First-principles data

Q: What does HSEsol give for an YScN2(010) slab (space group C2/m) (6.6 Å thin film)?
A: The ionization energy is 3.52 eV.

Task: estimate the LDA result for the (11-20) surface of CuPt-ordered GaInAs2 (space group R3m) (8.3 Å film).
Answer: ionization energy 5.16 eV

When SnS2 (P-3m1) is measured, the ionisation energy is 6.54 eV.
Q: What does LDA give for a 2D sheet of 2H-SnS2 (space group P-3m1) (1 monolayer)?
A: The ionization energy is 6.95 eV.

Task: estimate the LDA result for the (11-20) surface of Cd2STe (space group R3m) (4.4 Å film).
Answer: ionization energy 5.79 eV

Measurements on BaS (cubic, Fm-3m) find an ionisation energy of 4.9 eV (298 K, photoelectric threshold).
Task: estimate the PBE result for a rock-salt BaS(110) slab (13.7 Å thin film).
Answer: ionization energy 3.85 eV

Task: estimate the PBE+D3(BJ) result for a 2D sheet of LiOH (space group P4/nmm) (1 monolayer).
Answer: ionization energy 5.12 eV

Task: estimate the r²SCAN result for an ordered Hf0.5Zr0.5O2(100) slab (space group Cmmm) (10.2 Å thin film).
Answer: ionization energy 7.27 eV

Q: What does PBEsol give for a CsBrF(110) slab (space group I4/mmm) (12.1 Å thin film)?
A: The ionization energy is 5.67 eV.

Task: estimate the vdW-DF-C09 result for the (010) surface of LaTaO4 (space group Cmc21) (22.5 Å film).
Answer: ionization energy 6.03 eV

Task: estimate the PBE+D2 result for an ordered AlP0.5As0.5(11-20) slab (space group P3m1) (9.9 Å thin film).
Answer: ionization energy 5.55 eV

Task: estimate the PBE result for a (0001)-oriented film of LaCl3 (roughly 9 Å in thickness, outermost Cl sites occupied by F).
Answer: ionization energy 6.87 eV

Q: What does PBE+D3(BJ) give for a sheet of AlN?
A: The ionization energy is 5.23 eV.

Q: What does PBE+D3(BJ) give for a 2D sheet of CaFCl (space group P3m1) (1 monolayer) (remark: doubtful)?
A: The ionization energy is 6.12 eV.

Task: estimate the revPBE result for a GaPSe4(100) slab (space group I-4) (6.0 Å thin film).
Answer: ionization energy 5.36 eV

Task: estimate the LDA result for a 2D sheet of GeBi2Te4 (space group R3m) (1 monolayer) (remark: doubtful).
Answer: ionization energy 5.53 eV

Q: What does HSE06@PBE give for a (10-10)-oriented film of SiO2 (roughly 7 Å in thickness, outermost O sites occupied by S)?
A: The ionization energy is 7.41 eV.

Task: estimate the PBE+D3 result for a 2D sheet of BiSbSTe2 (space group C2/m) (2-layer slab).
Answer: ionization energy 4.39 eV

Measurements on InP (F-43m) find an ionisation energy of 5.7 eV (photoemission threshold).
Q: What does vdW-DF-cx give for the (11-20) surface of wurtzite InP (space group P63mc) (4.2 Å film)?
A: The ionization energy is 5.53 eV.

Task: estimate the PBE result for a sheet of In2Ga2TeSe3 (remark: doubtful).
Answer: ionization energy 5.54 eV

As measured, Bi2Te3 (R-3m) has an ionisation energy of 5.3 eV (photoemission threshold).
Q: What does HSE06+D3(BJ) give for a sheet of Bi2Te3 (space group R-3m) (3 layers)?
A: The ionization energy is 5.15 eV.

Task: estimate the r²SCAN result for the (11-20) surface of In4GaAs2Sb3 (space group R3m) (6.7 Å film).
Answer: ionization energy 4.89 eV

Q: What does PBEsol+D3(BJ) give for an InGaAsBi(11-20) slab (space group R3m) (11.0 Å thin film)?
A: The ionization energy is 4.40 eV.

Measurements on CuSbSe2 (Pnma) find an ionisation energy of 4.88 eV (hydrazine solution-processed film).
Q: What does r²SCAN give for a chalcostibite-type CuSbSe2(010) slab (4.0 Å thin film)?
A: The ionization energy is 5.06 eV.

Task: estimate the PBE result for a sheet of AgP2BiSe6 (remark: doubtful).
Answer: ionization energy 5.74 eV